Computed values

near-interface Si dangling bond (N3 backbonds) + SH, Si₃N₄ on polar GaN, a-Si₃N₄/GaN(0001̄) N-face, interface 2, 1.0 Å into the a-Si₃N₄; HISS (remark: one site in one model; a metastable level in HSE06; a lower structure may be missing; the passivant also bonds to other atoms; a nearby site is lower; a lower state of another sort isn't counted; the same calculation in HSE06 missed its lab check); transition level above valence band of GaN (+1/0): 1.01 eV
an N vacancy with added F near the interface of SiO2 on the polar faces of GaN, 3.9 Å into the GaN from interface 1, the Ga face, (0001), of GaN against SiO2; TASK (remark: one site in one model; the same calculation in HSE06 missed its lab check); transition level above valence band of GaN (+2/0): 2.23 eV